PBEsol+SOC run on rock salt ZrN (Fm-3m) finished: electronic DOS in a window of about ±0.2 eV centered on the Fermi energy = 0.329 states/eV per atom, average band velocity magnitude at E_F = 10.25 10⁵ m/s
SCAN run on orthorhombic HfZr2TiN4 (Pmm2) finished: electronic DOS in a window of about ±0.2 eV centered on the Fermi energy = 0.275 states/eV per atom
DFT-PBEsol run on Nb3MoO6 (R3) finished: electronic DOS in a window of about ±0.2 eV centered on the Fermi energy = 0.657 states/eV per atom
PW91 run on half-Heusler MgNiBi (F-43m) finished: electronic DOS in a window of about ±0.2 eV centered on the Fermi energy = 0.500 states/eV per atom, average band velocity magnitude at E_F = 6.477 10⁵ m/s
DFT-PBE run on Mg2CuZnO4 (R3m) finished: electronic DOS in a window of about ±0.2 eV centered on the Fermi energy = 0.405 states/eV per atom, spin polarization around the Fermi energy = -99.95 %, highest spin magnetic moment among all atomic sites = 0.601 Bohr magnetons
DFT-PBE run on tetragonal W2Nb2C3 (I4/mmm) finished: electronic DOS in a window of about ±0.2 eV centered on the Fermi energy = 0.502 states/eV per atom
DFT-PBE run on orthorhombic NiP2 (Pnnm) finished: electronic DOS in a window of about ±0.2 eV centered on the Fermi energy = 0.269 states/eV per atom, directionally averaged bare plasma frequency = 3.004 eV, product of resistivity and electron mean free path, averaged over directions = 25.64 10⁻¹⁶ Ω m²
SCAN run on hexagonal Lu (P6_3/mmc) finished: electronic DOS in a window of about ±0.2 eV centered on the Fermi energy = 1.560 states/eV per atom, average band velocity magnitude at E_F = 3.243 10⁵ m/s